Calculated properties

Ta2MnRu (P4/mmm)
functional: MACE-MPA-0 (machine-learned potential)
formation energy: -0.3 eV/atom

Ba2Ca2P2O (I4/mmm)
functional: PBEsol
formation energy: -1.7 eV/atom

SrNiSn3 (I4mm)
functional: PET-OMat-S (machine-learned potential)
formation energy: -0.4 eV/atom

rhombohedral Ca₃Ni₇Si₂ (R3̄m)
functional: LDA
remark: doubtful: it includes the strain energy of another functional's geometry
formation energy: -0.4 eV/atom

MgZnTe2 (Pmn21)
functional: PBEsol
formation energy: -0.6 eV/atom

InSb2AlAs4 (I-4)
functional: PBEsol+D3(BJ)
remark: doubtful: it includes the strain energy of another functional's geometry
formation energy: 0.2 eV/atom

Ti4NbN4 (I4/m)
functional: PBEsol
formation energy: -1.7 eV/atom

HfTiGe4 (Amm2)
functional: PET-MAD-S 1.6 (machine-learned potential)
formation energy: -0.4 eV/atom

orthorhombic Hf₂B₃ (Cmcm)
functional: optPBE-vdW
remark: doubtful: it includes the strain energy of another functional's geometry
formation energy: -0.9 eV/atom

tetragonal HfZr₃NbN₅ (I4mm)
functional: LDA
remark: doubtful: it includes the strain energy of another functional's geometry
formation energy: -2.2 eV/atom

tetragonal CaMg₈Rh₄ (I4/mmm)
functional: PBEsol
formation energy: -0.3 eV/atom

monoclinic Ni₄Au₂Cu₃ (C2/m)
functional: HSE06
remark: doubtful: it includes the strain energy of another functional's geometry
formation energy: 0.0 eV/atom

monoclinic AuSn₃Sb (P2₁/c)
functional: BEEF-vdW
remark: doubtful: it includes the strain energy of another functional's geometry
formation energy: 0.0 eV/atom

monoclinic NiN₂S₂ (C2/m)
functional: PET-OMat-S+D3(BJ) (machine-learned potential)
formation energy: -0.2 eV/atom

A15 Ti₃Ir (Pm3̄n)
functional: rSCAN
remark: doubtful: it includes the strain energy of another functional's geometry
formation energy: -0.6 eV/atom

monoclinic InGaAl₄Sb₆ (Cm)
functional: PBEsol+D3
remark: doubtful: it includes the strain energy of another functional's geometry
formation energy: -0.1 eV/atom